First-principles data

In-Ga-Zn oxide (amorphous, 2:3:1 metal atomic ratio), Ga atom (bonded to 4 O at 1.84 to 1.90 Å), pristine, quenched model 7 | r2SCAN with semicore states (remark: such values missed their lab check; a learned potential made the glass) | ⁷¹Ga QCC (C_Q): -17.9 MHz
In-Ga-Zn oxide (amorphous, 1:1:4 metal atomic ratio), Ga atom (bonded to 4 O at 1.82 to 1.91 Å), pristine, quenched model 6 | LAK on r2SCAN geometries (remark: such values missed their lab check; a learned potential made the glass) | ⁷¹Ga QCC (C_Q): 14.6 MHz
amorphous Ga2O3, Ga atom (bonded to 4 O; 2.87 Å from the defect) at an O vacancy holding two H (charge 0; as two H on metals; the missing O was bonded to 3 Ga; nearest metals Ga at 1.8 Å, Ga at 1.9 Å, Ga at 2.0 Å, Ga at 2.8 Å and Ga at 3.2 Å) | LAK on r2SCAN geometries (remark: such values missed their lab check; a learned potential made the glass) | ⁷¹Ga QCC (C_Q): 13.4 MHz
non-crystalline Ga-Zn oxide of metal composition Ga:Zn = 1:1, Ga atom (bonded to 4 O at 1.83 to 1.88 Å) (the lower in coupling of 2 such), pristine, quenched model 8 | r2SCAN with semicore states (remark: such values missed their lab check; a learned potential made the glass) | ⁷¹Ga QCC (C_Q): -8.7 MHz